- slab model of the orthorhombic Pca21 ZrO2 (100) surface (free-standing, 6 cation layers), polar axis c, with 2 × (O replaced by NH) on each face per 26 Å² cell: r²SCAN+rVV10 (remark: not checked against measurements) in-plane surface stress τ in the direction of the 5.06 Å cell vector (positive in tension) -2.32 N/m, surface stress ⊥ 5.06 Å cell edge (+ tensile, − compressive) -2.27 N/m, abs. shear surface stress (along the 5.06 Å cell axis) 3.52 N/m
- a free-standing (010) film of 4 cation layers cut from polar orthorhombic (Pca21) Hf0.5Zr0.5O2, polar axis c, Hf and Zr in alternate planes, bare: r²SCAN+rVV10 (remark: not checked against measurements) in-plane surface stress τ in the direction of the 5.06 Å cell vector (positive in tension) -2.44 N/m, surface stress ⊥ 5.06 Å cell edge (+ tensile, − compressive) 0.95 N/m, abs. shear surface stress (along the 5.06 Å cell axis) 0.07 N/m